Computed values

When Sr-doped m-HfO₂ (P21/c), 6.25 cat% Sr, with 3.12% compensating O vacancies (in-plane lattice fixed to the polar phase's (001) plane at +2% biaxial strain, most stable orientation of this phase, one Hf₃₀Sr₂O₆₂ special quasirandom structure) is calculated with r²SCAN+rVV10, the mean Bader charge on Sr atoms is 1.59 e, the mean Bader charge on Hf atoms is 2.71 e and the mean Bader charge on O atoms is -1.36 e.
When the aqueous cleavage of the Ga-O bond of Ga(OH)2(H2O)-OSn(OH)3 (a cluster model of an oxide of In, Ga, Zn or Sn, such as IGZO or ITO) by oxalic acid (3 further explicit waters, etchant at 1 mol/L, a path on which the metal first binds the new group) is calculated with ωB97M-V/SMD//B3LYP-D4 (remark: this method missed its lab check; the metal has fewer neighbors than in many solids, so may react far more easily than its film; the metal may hold too few waters; ωB97M-V's barriers on metals are below measured ones; forms with a further bridge, which can be much lower, were left out), the gas-phase electronic component of the free-energy barrier at 25 °C is -16.2 kJ mol⁻¹, the continuum solvation correction ΔΔG_solv to the free-energy barrier at 25 °C is 74.9 kJ mol⁻¹, the zero-point correction to the Gibbs free energy barrier at 25 °C is 1.2 kJ mol⁻¹, the thermal enthalpy contribution to the Gibbs free energy of activation at 25 °C is -1.7 kJ mol⁻¹ and the −TΔS contribution to ΔG‡ at 25 °C is 3.0 kJ mol⁻¹.
When lithium diffusing by the vacancy mechanism in Mo (Im3̄m, #229) (substituting for Mo, as a complex with a vacant Mo site) is calculated with optB86b-vdW on r²SCAN geometries (remark: not checked against measurements), the activation energy for migration in three dimensions is 1.19 eV, the maximum saddle-point energy of the dopant-moving jumps, with the lowest dopant–vacancy pair as zero is 0.46 eV and the solute–vacancy binding enthalpy at 0 K (positive when the pair is bound) is -0.02 eV.
We ran RPBE//rev-vdW-DF2 on CH₃CHI* → CH₂CHI* + H* on Ru(0001) (remark: a reactant or product has no intact minimum; further bonds break past the saddle; the top lies below the separated reactants or products) and found that its activation energy from the adsorbed reactant is -0.11 eV.
When gaseous BH2(vinyl)⁻ (doublet, anion of: vinylborane) is calculated with ωB97X-D3(BJ), the Hirshfeld atomic charge of B is -0.18 e, the Hirshfeld charge q per single-atom H ligand on the central B is -0.13 e, the Hirshfeld partial charge on the CH=CH2 group is -0.54 e, the Hirshfeld spin population ρ_spin(B) is 0.43, the Hirshfeld spin density on each terminal H of the central B atom is 0.03 and the vinyl ligand spin population (Hirshfeld analysis) is 0.50.
We ran ωB97M-V//ωB97X-D3(BJ) on the gas-phase dissociation AlCl2(NH3)⁻ (in loosely held pieces) → AlCl(NH3)⁻ (as loosely held pieces) + Cl (remark: not checked against measurements) and found that its dissociation energy at 0 K is 5.32 eV.
When HBr adsorbed on amorphous HfO2 with 6.7 F per nm² (coverage 0.84 per nm², intact) is calculated with HSE06-D3//r²SCAN+rVV10 (remark: not checked against measurements; one small patch, and a learned potential made the glass; the surface is metastable, as it has a lower form; at best metastable, as a reacted form is lower in r2SCAN+rVV10; a bond of the surface opens), the adsorption energy (negative if bound) is -0.67 eV.
When the reaction SiF2I* → SiFI* + F* on Si-terminated ZrSi2(021) (axes c < a < b) is calculated with harmonic transition-state theory on RPBE//rev-vdW-DF2, the log10 of the forward rate constant in s⁻¹ at 200 °C is 2.0, the log10 of the forward rate constant in s⁻¹ at 300 °C is 3.9, the log10 of the forward rate constant in s⁻¹ at 400 °C is 5.2 and the lg(k_rev/s⁻¹) at 300 °C, site-normalised, unit coverages is 2.5.